Computed values

DFT-r2SCAN gives PdCu6Zn2 in C2/m a C44 of 81.0 GPa, a C55 of 44.5 GPa, a C66 of 76.3 GPa, a C15 of 26.1 GPa, a C25 of 2.6 GPa and a C35 of -30.3 GPa.

DFT-r2SCAN predicts that CoPt5Rh4 in Pmmm, #47 has a ħω_p of 4.26 eV, a √⟨v_F²⟩ of 2.64 ×10⁵ m/s, a ρ·λ of 8.27 ×10⁻¹⁶ Ω m², a minimum plasma frequency of 2.87 eV, a plasma frequency along the direction where it is highest of 5.80 eV and a ρ0λ along the best axis of 4.85 ×10⁻¹⁶ Ω m².

DFT-r2SCAN predicts that Pd2Sc3Zn7 in R-3m, #166 (remark: metallic, and in good metals electrons carry most of the heat) has a ratio of bulk to shear moduli (K/G) of 2.53, a longitudinal speed of sound of 4.82 km/s, a transverse elastic wave velocity vt of 2.45 km/s, a Debye sound velocity vD of 2.75 km/s, a Debye temperature θD of 323 K and a theoretical minimum κL of 0.84 W m⁻¹ K⁻¹.

r2SCAN+rVV10 gives KPo8Sc5 in C2/m, #12 a mean Bader basin volume V_Bader of K of 26.6 Å^3, a mean Bader basin volume V_Bader of Sc of 12.5 Å^3 and a mean Bader basin volume V_Bader of Po of 47.4 Å^3.